crystal & space group & system & functional & remark & isotropic hyperfine constant a(²⁹Si) [MHz] & anisotropic part b of the silicon-29 hyperfine interaction (where A∥ = a + 2b) [MHz] \\
\hline
4H-SiC & P63mc & O on C's site next to a vacancy of Si, 4H polytype, charge -1, spin 1/2, on the hexagonal site of C and the quasi-cubic site of Si, about C1 symmetry, nucleus: Si with 4 C at 1.83 to 1.91 Å, 1.83 Å from the atom with the most spin & r2SCAN on HSE06 geometries & the isotropic part lacks core polarization & 30.7 & 0.52 \\